Calculated properties

According to optPBE-vdW, a thin (11-20)-oriented layer of NiSnBi (roughly 8 angstroms thick, using the ordered phase's crystallographic axes, outermost tin atoms replaced by lead) has a work function of 4.29 eV.

At the PBEsol level, a (100)-oriented surface of PtPd<sub>2</sub>Ag<sub>6</sub> in No. 12 (thickness t = 8.4 Å) shows a work function of 4.48 eV.

According to r²SCAN, a thin (101)-oriented layer of MoCr<sub>8</sub> (~8 Å slab cut parallel to {310} of the cubic parent structure, with V occupying the outermost Cr sites) has a work function of 3.88 eV.

According to HSEsol, a (101)-oriented surface of NbV<sub>4</sub>Mn<sub>5</sub> in No. 123 (thickness t = 8.5 Å) has a work function of 4.01 eV.

At the HSE06 level, a (001)-oriented surface of Ti<sub>6</sub>C<sub>2</sub>O in No. 136 (thickness t = 4.6 Å) shows a work function of 3.58 eV.

At the HSE03 level, an atomically thin sheet of ZrCl in No. 164 (thickness 1 layer) shows a work function of 4.46 eV.

According to r²SCAN, the (10-11) surface of LaMn6Sn4Ge2 in P6/mmm (12.2 Å film) (remark: doubtful) has a work function of 4.32 eV.

At the r²SCAN+SOC level, a (101)-oriented surface of AuCu<sub>8</sub> in No. 139 (thickness t = 9.9 Å) shows a work function of 4.47 eV.

According to HSE06, the (100) surface of MnPt7Ge2 in I4/mmm (7.9 Å film) has a work function of 5.11 eV.

According to r²SCAN+rVV10, a (100)-oriented surface of Ca<sub>2</sub>Cu<sub>2</sub>Sn in No. 15 (thickness t = 14.1 Å) has a work function of 2.60 eV.

At the r²SCAN level, a (100)-oriented surface of NiAl<sub>2</sub> in No. 71 (thickness t = 4.7 Å) shows a work function of 4.53 eV.

According to WC, a (100)-oriented surface of BaPdP in No. 109 (thickness t = 6.6 Å) has a work function of 2.55 eV.

According to r²SCAN+D3(BJ), an atomically thin sheet of MoVS<sub>4</sub> in No. 12 (thickness 1 layer) has a work function of 6.09 eV.

At the PBEsol level, a thin (11-20)-oriented layer of LiCeCu<sub>2</sub>P<sub>2</sub> (~8 Å thick, outermost Ce replaced by Lu) shows a work function of 3.75 eV.

According to SG4, a (100)-oriented surface of Ni<sub>6</sub>SiS<sub>2</sub> in No. 107 (thickness t = 3.5 Å) has a work function of 4.64 eV.

According to BLYP, a (010)-oriented surface of WSi<sub>2</sub>C<sub>3</sub> in No. 44 (thickness t = 19.1 Å) has a work function of 4.96 eV.

According to HISS, the (100) surface of LaIr2GaGe in P4/nmm (10.5 Å film) has a work function of 3.76 eV.

According to PBEsol, the (010) surface of Fe2CoPt3 in Cmmm (17.0 Å film) has a work function of 5.05 eV.

At the PBEsol level, a (11-20)-oriented surface of CoAgCu<sub>5</sub> in No. 160 (thickness t = 6.5 Å) shows a work function of 4.46 eV.

According to HSE06, a (11-20)-oriented surface of Hf<sub>3</sub>NbN<sub>4</sub> in No. 166 (thickness t = 4.7 Å) has a work function of 3.54 eV.

At the HSE06 level, a (010)-oriented surface of VRh<sub>5</sub> in No. 65 (thickness t = 5.6 Å) (remark: doubtful) shows a work function of 4.69 eV.

According to LDA, the (11-20) surface of Mg6Ir2Ag in P-3m1 (4.5 Å film) has a work function of 3.08 eV.

According to PBEsol, a (001) film of Sr2Pd (about 10 Å thick) has a work function of 2.42 eV.

According to HSE06, the (10-10) surface of La3PdSn3Ge2 in P-62m (6.6 Å film) has a work function of 2.46 eV.